r2SCAN predicts that orthorhombic BaAu2HfSe4 [I222] has a bulk modulus of 29 GPa.